At the HSE06 level, the (Sn_Ga + As_Ga) complex in gallium monoarsenide (GaAs) (charge 0, spin 1/2, about Cs symmetry, nucleus: As with 2 Ga at 2.45 Å and 1 Sn at 2.57 Å, 3.24 Å from the atom with the most spin) (remark: the isotropic part lacks core polarization; in a test radical the isotropic part was over 25% off the all-electron value) shows a ⁷⁵As isotropic hfcc of 98.8 MHz and a ⁷⁵As anisotropic hyperfine constant b (A∥ = a + 2b) of 2.99 MHz.
At the r2SCAN on HSE06 geometries level, the point defect As_Ge in rutile germanium(IV) oxide (charge 0, spin 1/2, about D2h symmetry, nucleus: As with 6 O at 1.93 to 1.96 Å, part of the defect and with the most spin) (remark: this charge is never the stable one; the isotropic part lacks core polarization; in a test radical the isotropic part was over 25% off the all-electron value) shows a ⁷⁵As isotropic hfcc of 7325 MHz and a ⁷⁵As anisotropic hyperfine constant b (A∥ = a + 2b) of -3.49 MHz.